thermal (plasma-free) ALD of Ir on Ir(111), Ir(CH₂CHCH₂)₃ + H₂O chemistry (doses: 10 Pa for 2 s then 100 Pa for 10 s, with 5 s purges) was studied in a mean-field microkinetic model on optB88-vdW//rev-vdW-DF2 (worse than guessing on published processes) (remark: this model missed its lab check; the precursor already loosens a ligand as it lands; the model has no sink for the precursor's carbon, so any that stays limits growth; self-limited growth, with solid C favoured), where its net Ir growth per cycle (200 °C) equals 0.93 atoms/nm².
thermal IrSi ALD on IrSi(011) (Si termination, b < a < c) with IrH(PF₃)₄ as the precursor and SiCl₄ followed by H₂ as co-reactants (doses: 10 Pa for 2 s then 100 Pa for 10 s then 100 Pa for 10 s, with 5 s purges) was studied in a mean-field microkinetic model on rev-vdW-DF2 (worse than guessing on published processes) (remark: this model missed its lab check; growth from the precursor alone may be false; saturation is unsure, as dense layers rebuild the surface; no growth of IrSi, with solid IrP2 favoured; that may be false, as this functional puts deposition too far uphill), where its net Ir growth per cycle (300 °C) equals 0.022 atoms/nm² and its net Si growth per cycle (300 °C) equals 0.023 atoms/nm².